[DFT (r2SCAN)] TaCr (P63/mmc): saturation magnetic polarisation Js = 0.005 T, spin polarization P at the Fermi energy = 0.0 %